Simulation summary

Cu(100) (clean surface), ordered monolayer of the thiol C12H10S (R-SH → RS* + ½ H2, R = biphenyl-4-yl), molecular coverage 5.26 nm⁻², 2 per periodic cell; optB88-vdW on rev-vdW-DF2 geometries (remark: not checked against measurements; without the metal adatoms that real thiolates bind); reaction energy per molecule (from the uncoated surface and the gas, negative if favourable) -2.17 eV